{"compound": "orthorhombic SnO (tin monoxide)", "space_group": "Pbcm", "system": "electron transport", "method": "r2SCAN + SOC", "Seebeck coefficient at 900 K and a carrier concentration of 1e+18 cm⁻³ [uV/K]": -670, "Seebeck coefficient at 900 K and a carrier concentration of 1e+19 cm⁻³ [uV/K]": -472, "Seebeck coefficient at 900 K and a carrier concentration of 1e+20 cm⁻³ [uV/K]": -279, "Seebeck coefficient at 900 K and a carrier concentration of 1e+21 cm⁻³ [uV/K]": -113}
{"compound": "hexagonal BaYGe4N7", "space_group": "P63mc", "system": "p-type carriers", "method": "r2SCAN + SOC", "Seebeck coefficient at 900 K and a carrier concentration of 1e+18 cm⁻³ [uV/K]": 800, "Seebeck coefficient at 900 K and a carrier concentration of 1e+19 cm⁻³ [uV/K]": 601, "Seebeck coefficient at 900 K and a carrier concentration of 1e+20 cm⁻³ [uV/K]": 403, "Seebeck coefficient at 900 K and a carrier concentration of 1e+21 cm⁻³ [uV/K]": 204}
{"compound": "MgCd4O5", "space_group": "I4/m", "system": "holes", "method": "r2SCAN + SOC", "remark": "The undoped crystal's own electrons and holes change the coefficient by 10 μV/K or more up to 10¹⁹ per cm³ at 600 K and up to 10²⁰ at 900 K, and the second set's often at heavier doping and lower temperature too. Those values, of which some even have their sign reversed, hang on the gap, and on giving electrons and holes the same relaxation time. r2SCAN usually makes a gap too narrow. HSE06 gives these bands a gap of 1.33 eV", "Seebeck coefficient at 900 K and a carrier concentration of 1e+18 cm⁻³ [uV/K]": -171, "Seebeck coefficient at 900 K and a carrier concentration of 1e+19 cm⁻³ [uV/K]": 51, "Seebeck coefficient at 900 K and a carrier concentration of 1e+20 cm⁻³ [uV/K]": 428, "Seebeck coefficient at 900 K and a carrier concentration of 1e+21 cm⁻³ [uV/K]": 250}
{"compound": "AgCu2SbSe4", "space_group": "I-42m", "system": "electrons", "method": "r2SCAN + SOC", "remark": "The undoped crystal's own electrons and holes change the coefficient by 10 μV/K or more up to 10²⁰ per cm³ at 300 K, up to 10²⁰ at 600 K and up to 10²¹ at 900 K, and the second set's often at heavier doping and lower temperature too. Those values, of which some even have their sign reversed, hang on the overlap, and on giving electrons and holes the same relaxation time. r2SCAN can close a real gap", "Seebeck coefficient at 900 K and a carrier concentration of 1e+18 cm⁻³ [uV/K]": 29, "Seebeck coefficient at 900 K and a carrier concentration of 1e+19 cm⁻³ [uV/K]": 26, "Seebeck coefficient at 900 K and a carrier concentration of 1e+20 cm⁻³ [uV/K]": -9, "Seebeck coefficient at 900 K and a carrier concentration of 1e+21 cm⁻³ [uV/K]": -81}
{"compound": "TiAs2O7", "space_group": "C2/c", "system": "electrons", "method": "HSE06 + SOC", "Seebeck coefficient at 900 K and a carrier concentration of 1e+18 cm⁻³ [uV/K]": -774, "Seebeck coefficient at 900 K and a carrier concentration of 1e+19 cm⁻³ [uV/K]": -575, "Seebeck coefficient at 900 K and a carrier concentration of 1e+20 cm⁻³ [uV/K]": -378, "Seebeck coefficient at 900 K and a carrier concentration of 1e+21 cm⁻³ [uV/K]": -190}
{"compound": "orthorhombic Ca3InP3", "space_group": "Pnma", "system": "p-type carriers", "method": "HSE06 + SOC", "Seebeck coefficient at 900 K and a carrier concentration of 1e+18 cm⁻³ [uV/K]": 633, "Seebeck coefficient at 900 K and a carrier concentration of 1e+19 cm⁻³ [uV/K]": 435, "Seebeck coefficient at 900 K and a carrier concentration of 1e+20 cm⁻³ [uV/K]": 244, "Seebeck coefficient at 900 K and a carrier concentration of 1e+21 cm⁻³ [uV/K]": 95}
{"compound": "KCa(CO3)F", "space_group": "P-6m2", "system": "electrons", "method": "r2SCAN + SOC", "Seebeck coefficient at 900 K and a carrier concentration of 1e+18 cm⁻³ [uV/K]": -574, "Seebeck coefficient at 900 K and a carrier concentration of 1e+19 cm⁻³ [uV/K]": -377, "Seebeck coefficient at 900 K and a carrier concentration of 1e+20 cm⁻³ [uV/K]": -189}
{"compound": "monoclinic BiCdS2Br", "space_group": "C2/m", "system": "electron transport", "method": "r2SCAN + SOC", "Seebeck coefficient at 900 K and a carrier concentration of 1e+18 cm⁻³ [uV/K]": -665, "Seebeck coefficient at 900 K and a carrier concentration of 1e+19 cm⁻³ [uV/K]": -467, "Seebeck coefficient at 900 K and a carrier concentration of 1e+20 cm⁻³ [uV/K]": -269, "Seebeck coefficient at 900 K and a carrier concentration of 1e+21 cm⁻³ [uV/K]": -73}
{"compound": "monoclinic SrHg2Sn2", "space_group": "C2/m", "system": "p-type carriers", "method": "r2SCAN + SOC", "remark": "The undoped crystal's own electrons and holes change the coefficient by 10 μV/K or more up to 10²¹ per cm³ at 300 K, up to 10²¹ at 600 K and up to 10²¹ at 900 K, and the second set's often at heavier doping and lower temperature too. Those values, of which some even have their sign reversed, hang on the overlap, and on giving electrons and holes the same relaxation time. r2SCAN can close a real gap", "Seebeck coefficient at 900 K and a carrier concentration of 1e+18 cm⁻³ [uV/K]": -11, "Seebeck coefficient at 900 K and a carrier concentration of 1e+19 cm⁻³ [uV/K]": -11, "Seebeck coefficient at 900 K and a carrier concentration of 1e+20 cm⁻³ [uV/K]": -11, "Seebeck coefficient at 900 K and a carrier concentration of 1e+21 cm⁻³ [uV/K]": -7}
{"compound": "BaGeTeO6", "space_group": "P312", "system": "holes", "method": "r2SCAN + SOC", "Seebeck coefficient at 900 K and a carrier concentration of 1e+18 cm⁻³ [uV/K]": 876, "Seebeck coefficient at 900 K and a carrier concentration of 1e+19 cm⁻³ [uV/K]": 677, "Seebeck coefficient at 900 K and a carrier concentration of 1e+20 cm⁻³ [uV/K]": 479, "Seebeck coefficient at 900 K and a carrier concentration of 1e+21 cm⁻³ [uV/K]": 281}
{"compound": "rhombohedral CuSbS3", "space_group": "R-3", "system": "electron transport", "method": "r2SCAN + SOC", "remark": "The undoped crystal's own electrons and holes change the coefficient by 10 μV/K or more up to 10¹⁹ per cm³ at 600 K and up to 10²⁰ at 900 K, and the second set's often at heavier doping and lower temperature too. Those values hang on the gap, and on giving electrons and holes the same relaxation time. r2SCAN usually makes a gap too narrow. HSE06 gives these bands a gap of 0.86 eV", "Seebeck coefficient at 900 K and a carrier concentration of 1e+18 cm⁻³ [uV/K]": -63, "Seebeck coefficient at 900 K and a carrier concentration of 1e+19 cm⁻³ [uV/K]": -110, "Seebeck coefficient at 900 K and a carrier concentration of 1e+20 cm⁻³ [uV/K]": -174, "Seebeck coefficient at 900 K and a carrier concentration of 1e+21 cm⁻³ [uV/K]": -67}
{"compound": "monoclinic Sb3O4Cl", "space_group": "P2/c", "system": "electron transport", "method": "r2SCAN + SOC", "Seebeck coefficient at 900 K and a carrier concentration of 1e+18 cm⁻³ [uV/K]": -735, "Seebeck coefficient at 900 K and a carrier concentration of 1e+19 cm⁻³ [uV/K]": -537, "Seebeck coefficient at 900 K and a carrier concentration of 1e+20 cm⁻³ [uV/K]": -341, "Seebeck coefficient at 900 K and a carrier concentration of 1e+21 cm⁻³ [uV/K]": -159}
{"compound": "cubic Ca6PtO8", "space_group": "Fm-3m", "system": "electron transport", "method": "HSE06 + SOC", "Seebeck coefficient at 900 K and a carrier concentration of 1e+18 cm⁻³ [uV/K]": -693, "Seebeck coefficient at 900 K and a carrier concentration of 1e+19 cm⁻³ [uV/K]": -494, "Seebeck coefficient at 900 K and a carrier concentration of 1e+20 cm⁻³ [uV/K]": -298, "Seebeck coefficient at 900 K and a carrier concentration of 1e+21 cm⁻³ [uV/K]": -119}
{"compound": "orthorhombic CsSnF3 (cesium tin fluoride)", "space_group": "Pnma", "system": "p-type carriers", "method": "r2SCAN + SOC", "Seebeck coefficient at 900 K and a carrier concentration of 1e+18 cm⁻³ [uV/K]": 778, "Seebeck coefficient at 900 K and a carrier concentration of 1e+19 cm⁻³ [uV/K]": 580, "Seebeck coefficient at 900 K and a carrier concentration of 1e+20 cm⁻³ [uV/K]": 382, "Seebeck coefficient at 900 K and a carrier concentration of 1e+21 cm⁻³ [uV/K]": 188}
{"compound": "triclinic K2GeSe3", "space_group": "P-1", "system": "p-type carriers", "method": "HSE06 + SOC", "Seebeck coefficient at 900 K and a carrier concentration of 1e+18 cm⁻³ [uV/K]": 761, "Seebeck coefficient at 900 K and a carrier concentration of 1e+19 cm⁻³ [uV/K]": 563, "Seebeck coefficient at 900 K and a carrier concentration of 1e+20 cm⁻³ [uV/K]": 365, "Seebeck coefficient at 900 K and a carrier concentration of 1e+21 cm⁻³ [uV/K]": 170}
{"compound": "tetragonal ordered CaGe0.5Si0.5N2", "space_group": "I-4", "system": "electron transport", "method": "HSE06 + SOC", "Seebeck coefficient at 900 K and a carrier concentration of 1e+18 cm⁻³ [uV/K]": -546, "Seebeck coefficient at 900 K and a carrier concentration of 1e+19 cm⁻³ [uV/K]": -353, "Seebeck coefficient at 900 K and a carrier concentration of 1e+20 cm⁻³ [uV/K]": -195, "Seebeck coefficient at 900 K and a carrier concentration of 1e+21 cm⁻³ [uV/K]": -134}